DFT results

| Crystal | Symmetry | System | Functional | Remark | Result |
|---|---|---|---|---|---|
| Pt3In/Re/Ru(0001) under +2% strain at 250 °C | - | - | VASP (RPBE) | - | lowest exchange energy with the second layer 1.80 eV; CO adsorption energy -0.627 eV; M-CO stretch of atop CO 439 cm⁻¹; C-O stretch of atop CO 2050 cm⁻¹ |
| BeBaPH | P3m1 | (01-11) face | r²SCAN+rVV10 | may be polar | surface energy 0.88 J/m2 |
| CsSiN2H | C2/c | - | r²SCAN | - | energy of formation -0.78 eV/atom |
| ReCe2N3 | Immm | (110) face | r²SCAN+rVV10 | - | surface energy 1.89 J/m2 |